* Cu2MgTiSe4 (I-42m): DFT (r2SCAN) centre of the most intense infrared absorption band 265 1/cm, band strength A of the most intense IR absorption 905 km/mol, summed IR intensity ΣI_IR 2115 km/mol, highest polar longitudinal optical phonon frequency 352 1/cm
* Ba4PtTi2O10 (Cmce): DFT (r2SCAN) centre of the most intense infrared absorption band 522 1/cm, band strength A of the most intense IR absorption 2764 km/mol, summed IR intensity ΣI_IR 16741 km/mol, highest polar longitudinal optical phonon frequency 806 1/cm
* F17 La5 Sr1 (P1): DFT (r2SCAN) centre of the most intense infrared absorption band 153 1/cm, band strength A of the most intense IR absorption 557 km/mol, summed IR intensity ΣI_IR 7183 km/mol, highest polar longitudinal optical phonon frequency 458 1/cm
* As2 F12 Zn1 (P-1): r²SCAN+rVV10 and r²SCAN centre of the most intense infrared absorption band 601 1/cm, band strength A of the most intense IR absorption 440 km/mol, summed IR intensity ΣI_IR 3321 km/mol, highest polar longitudinal optical phonon frequency 790 1/cm
* Ba3 Ge1 O5 (R3m): DFT (r2SCAN) centre of the most intense infrared absorption band 698 1/cm, band strength A of the most intense IR absorption 910 km/mol, summed IR intensity ΣI_IR 5532 km/mol, highest polar longitudinal optical phonon frequency 748 1/cm
* KCeS2 (R-3m): r²SCAN+rVV10 and HSE06 centre of the most intense infrared absorption band 180 1/cm, band strength A of the most intense IR absorption 1159 km/mol, summed IR intensity ΣI_IR 1443 km/mol, highest polar longitudinal optical phonon frequency 298 1/cm
* La2 Mn1 S6 Zr1 (P21/c): r²SCAN and HSE06 centre of the most intense infrared absorption band 126 1/cm, band strength A of the most intense IR absorption 954 km/mol, summed IR intensity ΣI_IR 7338 km/mol, highest polar longitudinal optical phonon frequency 363 1/cm
* Fe1 O1 S1 Sr1 (P21/m): r²SCAN and HSE06 centre of the most intense infrared absorption band 310 1/cm, band strength A of the most intense IR absorption 710 km/mol, summed IR intensity ΣI_IR 2169 km/mol, highest polar longitudinal optical phonon frequency 490 1/cm
* Rb2ThF6 (P-62m): DFT (r2SCAN) centre of the most intense infrared absorption band 332 1/cm, band strength A of the most intense IR absorption 650 km/mol, summed IR intensity ΣI_IR 2050 km/mol, highest polar longitudinal optical phonon frequency 428 1/cm
* Gd1 I1 S1 (Pmmn): r²SCAN+rVV10 and HSE06 centre of the most intense infrared absorption band 240 1/cm, band strength A of the most intense IR absorption 494 km/mol, summed IR intensity ΣI_IR 942 km/mol, highest polar longitudinal optical phonon frequency 334 1/cm
* Bi3 In1 S6 (R3m): r²SCAN+rVV10 and r²SCAN centre of the most intense infrared absorption band 101 1/cm, band strength A of the most intense IR absorption 3039 km/mol, summed IR intensity ΣI_IR 7018 km/mol, highest polar longitudinal optical phonon frequency 279 1/cm
* As2 Cu1 K5 (P63/mmc): r²SCAN+rVV10 and r²SCAN centre of the most intense infrared absorption band 116 1/cm, band strength A of the most intense IR absorption 208 km/mol, summed IR intensity ΣI_IR 855 km/mol, highest polar longitudinal optical phonon frequency 287 1/cm
* Co3 O14 P4 Pb1 (P21/c): r²SCAN+U and HSE06 centre of the most intense infrared absorption band 987 1/cm, band strength A of the most intense IR absorption 1671 km/mol, summed IR intensity ΣI_IR 16113 km/mol, highest polar longitudinal optical phonon frequency 1218 1/cm
* Cl4 Na2 Ti1 (Pbam): r²SCAN+U and HSE06 centre of the most intense infrared absorption band 244 1/cm, band strength A of the most intense IR absorption 179 km/mol, summed IR intensity ΣI_IR 933 km/mol, highest polar longitudinal optical phonon frequency 306 1/cm
* SrLaMgRuO6 (Pc): r²SCAN and HSE06 centre of the most intense infrared absorption band 583 1/cm, band strength A of the most intense IR absorption 1188 km/mol, summed IR intensity ΣI_IR 10108 km/mol, highest polar longitudinal optical phonon frequency 741 1/cm
* Ba2 Fe4 O11 Sm2 (Cmmm): r²SCAN+U and HSE06 centre of the most intense infrared absorption band 302 1/cm, band strength A of the most intense IR absorption 2572 km/mol, summed IR intensity ΣI_IR 18676 km/mol, highest polar longitudinal optical phonon frequency 762 1/cm
* Bi1 Ca3 Cl3 O3 (Pnma): DFT (r2SCAN) centre of the most intense infrared absorption band 518 1/cm, band strength A of the most intense IR absorption 668 km/mol, summed IR intensity ΣI_IR 4576 km/mol, highest polar longitudinal optical phonon frequency 620 1/cm
* Ca1 La1 Mg1 O6 Ta1 (Pc): DFT (r2SCAN) centre of the most intense infrared absorption band 353 1/cm, band strength A of the most intense IR absorption 681 km/mol, summed IR intensity ΣI_IR 9642 km/mol, highest polar longitudinal optical phonon frequency 777 1/cm
* LaZrSbO6 (P-31c): DFT (r2SCAN) centre of the most intense infrared absorption band 415 1/cm, band strength A of the most intense IR absorption 2832 km/mol, summed IR intensity ΣI_IR 8560 km/mol, highest polar longitudinal optical phonon frequency 691 1/cm
* P6 S18 Zn4 (C2/m): r²SCAN+rVV10 and r²SCAN centre of the most intense infrared absorption band 599 1/cm, band strength A of the most intense IR absorption 2434 km/mol, summed IR intensity ΣI_IR 8220 km/mol, highest polar longitudinal optical phonon frequency 640 1/cm
* Ce2 F4 Se1 (R-3m): r²SCAN+U and HSE06 centre of the most intense infrared absorption band 174 1/cm, band strength A of the most intense IR absorption 1124 km/mol, summed IR intensity ΣI_IR 2831 km/mol, highest polar longitudinal optical phonon frequency 438 1/cm
* Br1 Cs1 F1 (I4/mmm): r²SCAN+rVV10 and r²SCAN centre of the most intense infrared absorption band 139 1/cm, band strength A of the most intense IR absorption 418 km/mol, summed IR intensity ΣI_IR 578 km/mol, highest polar longitudinal optical phonon frequency 287 1/cm
* Cs2PtC2 (P-3m1): DFT (r2SCAN) centre of the most intense infrared absorption band 547 1/cm, band strength A of the most intense IR absorption 143 km/mol, summed IR intensity ΣI_IR 394 km/mol, highest polar longitudinal optical phonon frequency 551 1/cm
* defect chalcopyrite CdGa2Te4 (I-4): r²SCAN+rVV10 and r²SCAN centre of the most intense infrared absorption band 194 1/cm, band strength A of the most intense IR absorption 281 km/mol, summed IR intensity ΣI_IR 1019 km/mol, highest polar longitudinal optical phonon frequency 225 1/cm
* Cu2Mg7O9 (P-1): r²SCAN and HSE06 centre of the most intense infrared absorption band 424 1/cm, band strength A of the most intense IR absorption 1913 km/mol, summed IR intensity ΣI_IR 11100 km/mol, highest polar longitudinal optical phonon frequency 722 1/cm
* Ge1 N3 P1 (P21): DFT (r2SCAN) centre of the most intense infrared absorption band 1221 1/cm, band strength A of the most intense IR absorption 1346 km/mol, summed IR intensity ΣI_IR 6451 km/mol, highest polar longitudinal optical phonon frequency 1342 1/cm
* Na3 Np1 O4 (Fmmm): r²SCAN and HSE06 centre of the most intense infrared absorption band 587 1/cm, band strength A of the most intense IR absorption 1150 km/mol, summed IR intensity ΣI_IR 4831 km/mol, highest polar longitudinal optical phonon frequency 733 1/cm
* Ag1 Ga1 O2 (Pna21): DFT (r2SCAN) centre of the most intense infrared absorption band 679 1/cm, band strength A of the most intense IR absorption 267 km/mol, summed IR intensity ΣI_IR 2080 km/mol, highest polar longitudinal optical phonon frequency 762 1/cm
* Ba3 Fe2 O9 Ti1 (P63mc): r²SCAN+U and HSE06 centre of the most intense infrared absorption band 209 1/cm, band strength A of the most intense IR absorption 4459 km/mol, summed IR intensity ΣI_IR 18607 km/mol, highest polar longitudinal optical phonon frequency 775 1/cm
* orthorhombic RuTe2: DFT (r2SCAN) centre of the most intense infrared absorption band 235 1/cm, band strength A of the most intense IR absorption 357 km/mol, summed IR intensity ΣI_IR 1113 km/mol, highest polar longitudinal optical phonon frequency 267 1/cm
* Bi1 Mg3 Sb1 (P-1): r²SCAN+rVV10 and r²SCAN centre of the most intense infrared absorption band 200 1/cm, band strength A of the most intense IR absorption 465 km/mol, summed IR intensity ΣI_IR 1668 km/mol, highest polar longitudinal optical phonon frequency 289 1/cm
* B1 Li1 Si2 (P42/nmc): DFT (r2SCAN) centre of the most intense infrared absorption band 618 1/cm, band strength A of the most intense IR absorption 494 km/mol, summed IR intensity ΣI_IR 2180 km/mol, highest polar longitudinal optical phonon frequency 692 1/cm